DFT results

formula; space group; method; result; experimental value
K2NiAs2; Cmcm; r2SCAN meta-GGA; "mass density 3.61 g cm⁻³; E_compound − E_competing phases -34 meV/atom; E_coh 2.95 eV/atom"; -
TlBiF6; R-3; r2SCAN meta-GGA; "mass density 6.24 g cm⁻³; E_compound − E_competing phases 67 meV/atom; E_coh 3.45 eV/atom"; -
Y3Bi5Se5S7; Pm; r2SCAN+rVV10; "mass density 6.43 g cm⁻³; E_coh 4.17 eV/atom"; -
RbBiF6; R-3; DFT (PBE); "mass density 4.40 g cm⁻³; E_compound − E_competing phases -203 meV/atom; E_coh 3.50 eV/atom"; -
HfPdGe; P-62m; r2SCAN meta-GGA; "mass density 11.75 g cm⁻³; E_compound − E_competing phases 37 meV/atom; E_coh 5.60 eV/atom; DOS at the Fermi level 0.25 per eV per atom"; -
Li3Nd2ErSe2S4; P-3m1; r2SCAN meta-GGA; "mass density 4.72 g cm⁻³; E_compound − E_competing phases 26 meV/atom"; -
SrPt3B2; P6/mmm; r2SCAN meta-GGA; "mass density 13.27 g cm⁻³; E_coh 5.75 eV/atom; DOS at the Fermi level 0.27 per eV per atom"; -
B-type Dy2O3; -; DFT (PBEsol); mass density 9.20 g cm⁻³; Dy2O3 (bcc, Ia-3): density = 8.15 g/cm³
Li2CuSb; F-43m; r2SCAN+rVV10; "mass density 5.36 g cm⁻³; E_compound − E_competing phases 32 meV/atom; E_coh 3.01 eV/atom"; -
FeCrBr4; P2_12_12; r2SCAN+U+rVV10; mass density 4.62 g cm⁻³; -
YScPd; Pnma; DFT (PBEsol); "mass density 6.03 g cm⁻³; DOS at the Fermi level 1.05 per eV per atom"; -
La3NS3; Pnma; r2SCAN meta-GGA; "mass density 5.14 g cm⁻³; E_compound − E_competing phases -24 meV/atom; E_coh 5.98 eV/atom"; -
Na3Fe2O6; C2; r2SCAN meta-GGA; "mass density 3.91 g cm⁻³; E_compound − E_competing phases 82 meV/atom; E_coh 4.22 eV/atom"; -
CsCuCdS2; I-4m2; r2SCAN meta-GGA; "mass density 4.98 g cm⁻³; E_compound − E_competing phases 65 meV/atom; E_coh 3.13 eV/atom"; -
ScNi2P2; I4/mmm; r2SCAN meta-GGA; "mass density 5.77 g cm⁻³; E_compound − E_competing phases 6 meV/atom; E_coh 5.03 eV/atom; DOS at the Fermi level 0.28 per eV per atom"; -
SrSnN2; P3m1; r2SCAN meta-GGA; "mass density 5.67 g cm⁻³; E_coh 3.88 eV/atom; DOS at the Fermi level 0.071 per eV per atom"; -